Q: What does r²SCAN give for monoclinic Pb₄O₂SBr₂ in C2/m?
A: The reciprocal of the direction-averaged inverse hole effective mass is 1.411 m_e.